First-principles data

With PBE0-D3(BJ)//ωB97X-D3(BJ), we obtain for the gas-phase ion-pair formation e⁻ + Hf(vinyl)4 → Hf(vinyl)3⁺ + C2H3⁻ + e⁻ (remark: not checked against measurements) a thermochemical threshold energy at 0 K of 8.70 eV. With B2GP-PLYP-D3(BJ)//ωB97X-D3(BJ), we obtain for dissociative electron capture by Ga(OSiH3) to form Ga + SiH3O⁻ in the gas phase (remark: not checked against measurements) a thermochemical threshold energy at 0 K of 1.95 eV. Calculations on the gas-phase electron-impact dissociative ionization e + FeO(OH)2 → FeO(OH)⁺ + OH + 2e with B2GP-PLYP-D3(BJ)//ωB97X-D3(BJ) (remark: not checked against measurements; spin-contaminated; an electronic state is unsure) yield a thermochemical threshold energy at 0 K of 12.47 eV. Calculations on the ionizing collision of an electron with a free CHFCl molecule producing CHCl + F⁺ + 2e with r2SCAN-D4//ωB97X-D3(BJ) (remark: not checked against measurements; a ground state's spin is unsure) yield a thermochemical threshold energy at 0 K of 22.51 eV. Calculations on gas-phase dissociative attachment (e + Se(SiH3) → SiH3 + Se⁻) with B2GP-PLYP-D3(BJ)//ωB97X-D3(BJ) (remark: not checked against measurements) yield a thermochemical threshold energy at 0 K of 1.19 eV. Calculations on the gas-phase dissociative electron attachment e⁻ + AlCl2(NHMe) → AlCl2⁻ + NHMe with CCSD(T)//ωB97X-D3(BJ) (remark: not checked against measurements) yield a thermochemical threshold energy at 0 K of 1.98 eV. Calculations on the gas-phase ion-pair formation e⁻ + SnCl4(OMe2) → SnCl4⁻ + Me2O⁺ + e⁻ with B2GP-PLYP-D3(BJ)//ωB97X-D3(BJ) (remark: not checked against measurements) yield a thermochemical threshold energy at 0 K of 7.78 eV. With r2SCAN-D4//ωB97X-D3(BJ), we obtain for the gas-phase electron-impact dissociative ionization e + RuHCl2 → RuCl2⁺ + H + 2e (remark: not checked against measurements) a thermochemical threshold energy at 0 K of 11.88 eV. Calculations on the gas-phase dissociative electron attachment e⁻ + GeH2Ph → GeHPh⁻ + H with B2GP-PLYP-D3(BJ)//ωB97X-D3(BJ) (remark: not checked against measurements) yield a thermochemical threshold energy at 0 K of 1.17 eV. With PBE0-D3(BJ)//ωB97X-D3(BJ), we obtain for the reaction SiH(OH)(g) + e⁻ → SiH⁺(g) + OH⁻(g) + e⁻ (remark: not checked against measurements) a thermochemical threshold energy at 0 K of 11.45 eV. Calculations on the gas-phase DEA channel GeF2(OH) + e⁻ → GeF2⁻ + OH with r2SCAN-D4//ωB97X-D3(BJ) (remark: not checked against measurements) yield a thermochemical threshold energy at 0 K of 1.19 eV. With PBE0-D3(BJ)//ωB97X-D3(BJ), we obtain for the reaction RhO(OH)2(g) + e⁻ → RhO(OH)⁺(g) + OH⁻(g) + e⁻ (remark: not checked against measurements) a thermochemical threshold energy at 0 K of 10.78 eV.